Computed values

| Formula | Case | Functional | Remark | Result |
|---|---|---|---|---|
| low-density amorphous InGaZnO4 (4.75 g/cm³) | O atom (neighbours Zn at 1.89 Å (which has 4 O), In at 2.07 Å (5 O), In at 2.23 Å (5 O)), defect-free, melt-quenched sample 6, broadened by 1 eV, energy scale aligned to the experimental peak of ZnO | LAK with a full core hole on r2SCAN geometries | such values missed their lab check; a learned potential made the glass | X-ray absorption onset E_onset at the O K edge (0.25 Mb criterion) 530.82 eV; O K-edge XAS centroid (528–548 eV) 538.06 eV; position of the 1st of 4 absorption peaks at the O K edge 532.3 eV; O K-edge photoabsorption peak location (no. 2 of 4) 533.9 eV; photon energy at the 3rd of 4 O K-edge absorption maxima 537.8 eV; O K-edge XANES peak energy (peak 4 of 4) 545.2 eV |
| amorphous indium-zinc oxide (1:5 In:Zn) | O atom (neighbours Zn at 1.92 Å (which has 4 O), Zn at 1.98 Å (4 O), Zn at 2.01 Å (4 O), In at 2.25 Å (5 O)), defect-free, melt-quenched sample 1, broadened by 1 eV, energy scale aligned to the experimental peak of ZnO | LAK with a full core hole on r2SCAN geometries | such values missed their lab check; a learned potential made the glass | X-ray absorption onset E_onset at the O K edge (0.25 Mb criterion) 531.68 eV; O K-edge XAS centroid (528–548 eV) 538.33 eV; position of the 1st of 2 absorption peaks at the O K edge 534.9 eV; O K-edge photoabsorption peak location (no. 2 of 2) 537.0 eV |